[DFT (PBEsol)] monoclinic InGa4AlP6 [#5], indium-site tin (SnIn), site fraction 1/4 (remark: doubtful): energy of substitution = 1.14 eV
[r²SCAN+rVV10] bcc iron, substitutional silicon impurity (SiFe), site fraction 1/32: energy of substitution = -1.19 eV
[r2SCAN meta-GGA] tetragonal Ta2W3TiC6 [#99], tantalum-site vanadium (site 2 of 2), site fraction 1/8: energy of substitution = 0.08 eV
[r²SCAN+rVV10] monoclinic Mg2NiBr6 [#12], bromine-site chlorine (ClBr) (next to 2 Mg and 1 Ni), site fraction 1/18: energy of substitution = -0.41 eV